First-principles data

AlB2P3 in P3m1, neutral Al-on-P antisite (site 4 of 6), 36-atom cell; r2SCAN; largest displacement magnitude among host-lattice atoms 0.611 Å
α-NbO2, neutral H in an interstitial position, 48 atoms/cell; r2SCAN; largest displacement magnitude among host-lattice atoms 0.401 Å
CaNi2RuO6 in R3, neutral He interstitial, 40-atom cell; r2SCAN; largest displacement magnitude among host-lattice atoms 0.385 Å
Au3In4 in C2/m, neutral Au self-interstitial, 28 atoms/cell; r2SCAN; largest displacement magnitude among host-lattice atoms 0.269 Å
YPd3Se4 in Pm-3n, neutral H in an interstitial position, 32 atoms/cell; r2SCAN; largest displacement magnitude among host-lattice atoms 0.182 Å
Hf6C5 in R-3m, neutral Hf self-interstitial, 33 atoms/cell; r2SCAN; largest displacement magnitude among host-lattice atoms 0.458 Å
SnGe8C in Cm, neutral Ge vacancy defect (site 5 of 8), 30 atoms/cell; r2SCAN; largest displacement magnitude among host-lattice atoms 2.116 Å
ScZn2Ge in P4/mmm, neutral H in an interstitial position, 32 atoms/cell; r2SCAN; largest displacement magnitude among host-lattice atoms 0.176 Å
Ti6PtIn in Pm-3, neutral O interstitial, 32-atom cell; r2SCAN; largest displacement magnitude among host-lattice atoms 0.162 Å
Sr2CuZn2Sb3 in P63/mmc, neutral Zn self-interstitial, 48 atoms/cell; r2SCAN; largest displacement magnitude among host-lattice atoms 0.033 Å
Ba2Pt6SnGe in C2/m, neutral Pt interstitial, 30-atom cell; r2SCAN; largest displacement magnitude among host-lattice atoms 0.475 Å
La2Co2GeSi in P4mm, neutral Si interstitial, 24-atom cell; PBEsol; largest displacement magnitude among host-lattice atoms 1.115 Å
Ta2Nb2As5P3 in Cm, neutral As self-interstitial, 36 atoms/cell; r2SCAN (remark: doubtful: a label or description may not fit the structure that was computed); largest displacement magnitude among host-lattice atoms 2.318 Å
Ge9Si5 in Cm, neutral Si self-interstitial, 42 atoms/cell; r2SCAN (remark: doubtful: the result may have an error that comes from the set-up or the analysis); largest displacement magnitude among host-lattice atoms 2.400 Å
MnWO4 in Cmcm, neutral O vacancy defect (3-fold site), 36 atoms/cell; HSE06 (remark: not the ground state); largest displacement magnitude among host-lattice atoms 0.135 Å
CsRbCa2Bi2 in P4mm, neutral Rb vacancy, 24-atom cell; r2SCAN; largest displacement magnitude among host-lattice atoms 0.108 Å
Sb4Se3 in R-3m, neutral Sb interstitial, 28-atom cell; r2SCAN+D3(BJ); largest displacement magnitude among host-lattice atoms 1.046 Å
Cs2SnCl4Br2 in I4/mmm, neutral Cs self-interstitial, 36 atoms/cell; r2SCAN; largest displacement magnitude among host-lattice atoms 1.056 Å
TaW7 in R-3m, neutral B in an interstitial position, 32 atoms/cell; r2SCAN; largest displacement magnitude among host-lattice atoms 0.360 Å
Ru4Rh5 in I4/mmm, neutral O in an interstitial position, 27 atoms/cell; r2SCAN; largest displacement magnitude among host-lattice atoms 0.159 Å
Rb2Ag2ZrSe2Te2 in C2, neutral Se self-interstitial, 36 atoms/cell; HSE06; largest displacement magnitude among host-lattice atoms 1.016 Å
SrAl2As2 in R-3m, neutral Al self-interstitial, 35 atoms/cell; r2SCAN; largest displacement magnitude among host-lattice atoms 0.119 Å
InAl2BP4 in R3m, neutral O in an interstitial position, 32 atoms/cell; r2SCAN; largest displacement magnitude among host-lattice atoms 0.412 Å
La2Ni4AuSb3 in P-4m2, neutral Sb self-interstitial, 30 atoms/cell; r2SCAN; largest displacement magnitude among host-lattice atoms 2.309 Å